Simulation summary

With rev-vdW-DF2 on r²SCAN+rVV10 geometries, we obtain for one Ne atom in normal-density amorphous SiO2 generated by bond switching (at one cell's limiting aperture, a ring window of 7 Si and 7 O atoms, centered 2.39 Å from the closest atom of the undeformed glass, nearest contact Ne–O 2.49 Å) (remark: the same calculation in r2SCAN+rVV10 missed its lab check on average over such films; the glass is a bond-switching model; the top is approximate, as no saddle converged) a barrier to permeation (highest point of the easiest path through the glass, relative to the free gas) of 0.26 eV and a barrier to diffusion (highest point of the easiest path through the glass, relative to the lowest site) of 0.35 eV.